Calculated properties

1. tBuCOOH adsorbed on Mo(110), with half a layer of O in threefold hollows (2×1), coverage 0.89 per nm², intact: vdW-DF2 shortest bond from adsorbate O to surface Mo 2.32 Å
2. pseudomorphic Pt on Zr(0001), 2 monolayers: r²SCAN+rVV10 (remark: the slab's magnetism may be an artefact) work function (WF) 5.82 eV, shortest adlayer–Zr(substrate) interatomic distance, first adlayer 2.60 Å, top-layer spin magnetic moment per atom (Hirshfeld, absolute value) 0.00 Bohr magnetons, d-band centre of the outermost atomic layer, referenced to the Fermi energy -1.42 eV
3. cubic ordered Si0.5Ge0.5 in F-43m, primary knock-on germanium atom, bonded to 4 Si, 144-atom cell at 0 K, kicked along [1 0.08 0.09], 55° from pointing at a bonded neighbour, on a line that passes 1.4 Å from the Si atom 4.4 Å ahead, one trajectory after a recoil of 20.6 eV: r²SCAN molecular dynamics potential energy increase ΔU with respect to the ideal lattice after 5.9 fs 1.09 eV, potential energy increase ΔU with respect to the ideal lattice after 9.05 fs 2.24 eV, potential energy increase ΔU with respect to the ideal lattice after 12.31 fs 3.40 eV, potential energy increase ΔU with respect to the ideal lattice after 17.45 fs 4.66 eV, potential energy increase ΔU with respect to the ideal lattice after 26.65 fs 5.90 eV, potential energy increase ΔU with respect to the ideal lattice after 40.46 fs 8.14 eV
4. Cr + Kr system (two neutral atoms in free space), lowest electronic state found, head-on collision, by centre-of-mass energy: scalar-relativistic Hartree-Fock (remark: not checked against measurements) minimum approach distance at an energy of 1 eV 2.422 Å, minimum approach distance at an energy of 3 eV 2.048 Å, minimum approach distance at an energy of 10 eV 1.697 Å, minimum approach distance at an energy of 30 eV 1.388 Å, minimum approach distance at an energy of 100 eV 1.064 Å, minimum approach distance at an energy of 300 eV 0.811 Å
5. cubic Mo3Si in Pm-3n, 0.2 at.% excess Mo: RPBE + transition-state theory with r²SCAN vibrations (remark: the same calculation in r2SCAN missed its lab check on diffusion in compounds; a lower path may exist) activation energy for net-transport (not tracer) diffusion of Si at 300 °C 5.12 eV, lg D of Si at 100 °C, mass-transport diffusivity rather than tracer diffusivity, D in cm² s⁻¹ -72.1, lg D of Si at 300 °C, mass-transport diffusivity rather than tracer diffusivity, D in cm² s⁻¹ -48.0, lg D of Si at 400 °C, mass-transport diffusivity rather than tracer diffusivity, D in cm² s⁻¹ -41.3
6. gaseous Ga(O)Me, name: methyloxogallium: ωB97M-V without VV10//ωB97X-D3(BJ) μ_tot 5.89 D
7. H2O adsorbed on bare W(110), coverage 0.88 per nm², intact: r²SCAN+rVV10 deformation energy of the surface 0.08 eV, ΔE_def of the adsorbate 0.01 eV, interaction energy of adsorbate and substrate frozen in their adsorbed geometries -0.95 eV, nonlocal dispersion component of E_ads -0.15 eV, change in zero-point vibrational energy on adsorption 0.08 eV, ω_max of the adsorbate (harmonic) 3753 cm⁻¹
8. indium gallium oxide (amorphous, 3 In per 1 Ga), In atom (neighbours O at 2.10, 2.11, 2.17, 2.19 and 2.44 Å; nearest metal In at 3.23 Å; 3.72 Å from the defect) at an O vacancy (charge +1; the missing O was bonded to 4 In; nearest metals In at 2.0 Å, In at 2.2 Å, In at 2.3 Å, In at 3.0 Å and Ga at 3.2 Å): LAK on r²SCAN geometries (remark: a learned potential made the glass; it may ionize in a larger cell; this form is never the stable one in HSE06) site-projected s spin magnetisation (PAW sphere) 0.005 electrons, p contribution to the atom's net spin in its projector augmented-wave (PAW) sphere 0.000 electrons, atomic d spin population ρ_d within the PAW radius 0.001 electrons